Simulation summary

Formula, Space group, Case, Method, Remark, Result
SnSb₂Te₄, R3̄m, "Ga_{Sb} center, 1 in every 8 substituted", r2SCANh, -, calculated ε(lowest unoccupied) − ε(highest occupied) 0.295 eV
Tl₂MnSnCl₆, R3̄, "In_{Mn} center, 1 in every 4 substituted", LDA, "not the ground state; doubtful: the moment doesn't fit the electron count, so bands are partly filled on this k-mesh", calculated ε(lowest unoccupied) − ε(highest occupied) 0.000 eV
ScZrRuIn, P4mm, -, optB88-vdW, -, calculated ε(lowest unoccupied) − ε(highest occupied) 0.000 eV
Si2GeSn, Fmm2, "B substituting for Si, 1 in 16", PBEsol, -, calculated ε(lowest unoccupied) − ε(highest occupied) 0.000 eV
elpasolite Cs₂NaTbCl₆, -, "Se_{Cl} center, 1 in every 18 substituted", MGGAC, -, calculated ε(lowest unoccupied) − ε(highest occupied) 0.000 eV
Ti2Si5C7, R3m, "P substituting for Si (site 2 of 5), 5% P", BLYP, -, calculated ε(lowest unoccupied) − ε(highest occupied) 0.000 eV
NaTl₂MnCl₆, I4/m, -, PBEsol, -, calculated ε(lowest unoccupied) − ε(highest occupied) 0.492 eV
In₂SSe₂, I4₁md, "Ti_{In} center, 1 in every 12 substituted", HSE06, -, calculated ε(lowest unoccupied) − ε(highest occupied) 1.794 eV; total spin moment per cell 1 μ_B; maximum atom-resolved spin moment 0.844 μ_B
ordered GaP₀.₃₇₅As₀.₃₇₅Sb₀.₂₅, Amm2, "Va_{As}⁰ center (site 1 of 2), 32-atom supercell", PBEsol, -, calculated ε(lowest unoccupied) − ε(highest occupied) 0.000 eV
ordered In₀.₇₅Al₀.₂₅P₀.₅Sb₀.₅, Pm, "Sn_{In} center (site 3 of 3), 1 in every 12 substituted", LDA, -, calculated ε(lowest unoccupied) − ε(highest occupied) 0.000 eV
ordered Ge₂.₅Si₂.₅C, P3m1, "Va_{Si}⁰ center (next to 4 Si), 36-atom supercell", r2SCAN, -, calculated ε(lowest unoccupied) − ε(highest occupied) 0.000 eV
Na₂FeBr₄, Cmmm, "Te_{Br} center (4-fold site), 1 in every 16 substituted", M11, -, calculated ε(lowest unoccupied) − ε(highest occupied) 5.922 eV; total spin moment per cell 17 μ_B; maximum atom-resolved spin moment 3.797 μ_B
Sn₃Ge₃Se₅Te, P3m1, "Seᵢ⁰ center, 36-atom supercell", PBEsol, -, calculated ε(lowest unoccupied) − ε(highest occupied) 0.000 eV
In8P6AsSb, Pm, "neutral As interstitial, 32-atom cell", PBEsol, -, calculated ε(lowest unoccupied) − ε(highest occupied) 0.000 eV
La₂PtN₂, I4/mmm, "P_{N} center, 1 in every 10 substituted", HSE06, -, calculated ε(lowest unoccupied) − ε(highest occupied) 0.000 eV
ordered Cd₀.₅Hg₀.₅S₀.₂₅Se₀.₇₅, P3m1, -, WC, -, calculated ε(lowest unoccupied) − ε(highest occupied) 0.000 eV
Sn₃Ge₃Se₄Te₂, Cm, "As_{Te} center (next to 4 Ge and 2 Sn), 25% As-doped", LDA, -, calculated ε(lowest unoccupied) − ε(highest occupied) 0.000 eV
CaSeO4, I41/a, "neutral Se vacancy, 24-atom cell", MS2, -, calculated ε(lowest unoccupied) − ε(highest occupied) 1.241 eV
Ag3PSe4, Pmn21, "Fe substituting for Ag (site 2 of 2), 1 in 12", PBEsol, -, calculated ε(lowest unoccupied) − ε(highest occupied) 0.000 eV
Al₇As₅Sb₂, R3m, "Va_{As}⁰ center (site 3 of 5), 42-atom supercell", PBEsol, -, calculated ε(lowest unoccupied) − ε(highest occupied) 0.000 eV
ordered In₀.₈₇₅Al₀.₁₂₅Sb, Amm2, -, AM05, -, calculated ε(lowest unoccupied) − ε(highest occupied) 0.000 eV
In₂Ga₃AlSb₆, Pm, -, LDA, -, calculated ε(lowest unoccupied) − ε(highest occupied) 0.063 eV
ordered Ge₀.₃Si₀.₇, I4̄m2, "Va_{Si}⁰ center (site 4 of 4), 50-atom supercell", HSE06, -, calculated ε(lowest unoccupied) − ε(highest occupied) 0.096 eV
Sn3Ge3Si2, Pmm2, "C substituting for Si (next to 2 Ge and 2 Sn), 1 in 8", HSE06, doubtful: the cell isn't fully relaxed, calculated ε(lowest unoccupied) − ε(highest occupied) 0.090 eV